First-principles data

Within r2SCAN+D3(BJ)-ATM, monoclinic BaCF (space group No. 12) is found to have a formation energy of -2.18 eV per atom.
monoclinic Rb3CsBr8 (space group No. 8) was studied in GGA-PBEsol, where its transverse speed of sound in a polycrystal equals 0.973 km/s and its elastic Debye temperature equals 94.53 K.
As measured, BN (R3m) has a = 2.504, c = 10.01 Å (rhombohedral, hexagonal axes) and a density of 2.29 g/cm³ (r-BN). r-boron nitride was studied in r2SCAN+rVV10, where its lattice constant a equals 2.502 Å, its lattice constant c equals 9.680 Å, its density equals 2.356 g/cm³, its mean distance to the nearest neighbour equals 1.445 Å, its shortest distance from N to its first shell of neighbours equals 1.445 Å and its longest distance from N to its first shell of neighbours equals 1.445 Å.
As measured, unstrained AlTa2C (211 MAX phase, P63/mmc) has a band gap of 0 eV (a metal, no gap). 211 MAX phase AlTa2C ((10-10) in-plane biaxial strain of -1.2%) was studied in HSE, where its calculated band gap equals 0.00 eV.